In8P3As5 [R3m], neutral In monovacancy (VIn) (site 3 of 8), 48-atom cell, from the pure elements by MACE-MPA-0 (machine-learned potential) -> defect formation energy 3.25 eV